Computed values

Formula & Symmetry & Functional & Result \\
\hline
Rb2NpI2Br4 & I4/mmm & r2SCAN+U & unsigned on-site spin magnetic moment (Np, w/ SOC) 2.86 μ_B \\
RbTlCuBr4 & P21 & r2SCAN+U+rVV10 & unsigned on-site spin magnetic moment (Cu, w/ SOC) 0.44 μ_B \\
BaYbSi4N7 & P6_3mc & r2SCAN & unsigned on-site spin magnetic moment (Yb, w/ SOC) 0.84 μ_B; net spin magnetisation including spin-orbit coupling 0.91 μB per formula unit \\
Ag2BiF6 & C2/m & r2SCAN & unsigned on-site spin magnetic moment (Ag, w/ SOC) 0.31 μ_B; net spin magnetisation including spin-orbit coupling 0.97 μB per formula unit \\
Rb2NpTaS6 & R-3m & r2SCAN+rVV10 & unsigned on-site spin magnetic moment (Np, w/ SOC) 1.98 μ_B \\
UGeMoO6 & P4_2nm & r2SCAN+U & unsigned on-site spin magnetic moment (U, w/ SOC) 0.93 μ_B; unsigned on-site spin magnetic moment (Mo, w/ SOC) 1.71 μ_B; net spin magnetisation including spin-orbit coupling 3.93 μB per formula unit \\
VCuAu2 & P4/mmm & r2SCAN & unsigned on-site spin magnetic moment (V, w/ SOC) 2.00 μ_B \\
Sc2ZrAu3 & P2/m & r2SCAN & unsigned on-site spin magnetic moment (Zr, w/ SOC) 0.40 μ_B; net spin magnetisation including spin-orbit coupling 0.80 μB per formula unit \\
BaOsTeO6 & P312 & r2SCAN & unsigned on-site spin magnetic moment (Os, w/ SOC) 0.99 μ_B \\
Tl2Zn3RhF12 & C2/m & r2SCAN & unsigned on-site spin magnetic moment (Rh, w/ SOC) 0.56 μ_B; net spin magnetisation including spin-orbit coupling 0.97 μB per formula unit \\
FePd6Au2 & C2/m & r2SCAN & unsigned on-site spin magnetic moment (Fe, w/ SOC) 3.60 μ_B; unsigned on-site spin magnetic moment (Pd, w/ SOC) 0.23 μ_B; net spin magnetisation including spin-orbit coupling 4.95 μB per formula unit \\
Cs4AmO4 & C2/m & r2SCAN & unsigned on-site spin magnetic moment (Am, w/ SOC) 4.41 μ_B; net spin magnetisation including spin-orbit coupling 4.84 μB per formula unit \\
KBaPuBr6 & P4_2nm & r2SCAN+U & unsigned on-site spin magnetic moment (Pu, w/ SOC) 4.66 μ_B; net spin magnetisation including spin-orbit coupling 4.86 μB per formula unit \\
FrRbVSe3 & C2/m & r2SCAN+rVV10 & unsigned on-site spin magnetic moment (V, w/ SOC) 0.55 μ_B \\
FrBa2Co2F9 & R3m & r2SCAN+U & unsigned on-site spin magnetic moment (Co, w/ SOC) 2.61 μ_B \\
K4PdPtAs2 & C2/m & r2SCAN+rVV10 & unsigned on-site spin magnetic moment (Pt, w/ SOC) 0.19 μ_B; net spin magnetisation including spin-orbit coupling 0.92 μB per formula unit \\
NpZrS4 & C2/m & r2SCAN+rVV10 & unsigned on-site spin magnetic moment (Np, w/ SOC) 2.74 μ_B \\
HfTiCoIn & P4mm & r2SCAN & unsigned on-site spin magnetic moment (Ti, w/ SOC) 0.37 μ_B; unsigned on-site spin magnetic moment (Co, w/ SOC) 1.63 μ_B; net spin magnetisation including spin-orbit coupling 2.11 μB per formula unit \\
Bi6FeTi4O18 & Fmm2 & r2SCAN+U & unsigned on-site spin magnetic moment (Fe, w/ SOC) 3.28 μ_B \\
Na2Rh2US6 & C2/m & r2SCAN & unsigned on-site spin magnetic moment (U, w/ SOC) 1.58 μ_B \\
CuPuF6 & P-1 & r2SCAN & unsigned on-site spin magnetic moment (Cu, w/ SOC) 0.78 μ_B; unsigned on-site spin magnetic moment (Pu, w/ SOC) 3.29 μ_B; net spin magnetisation including spin-orbit coupling 2.85 μB per formula unit \\
Fr3CoBr5 & I4/mcm & r2SCAN+U+rVV10 & unsigned on-site spin magnetic moment (Co, w/ SOC) 2.59 μ_B; net spin magnetisation including spin-orbit coupling 3.00 μB per formula unit \\
Mg2ScUN4 & P2/m & r2SCAN & unsigned on-site spin magnetic moment (U, w/ SOC) 0.79 μ_B \\
Fr2EuH4 & I4/mmm & r2SCAN+rVV10 & unsigned on-site spin magnetic moment (Eu, w/ SOC) 6.62 μ_B \\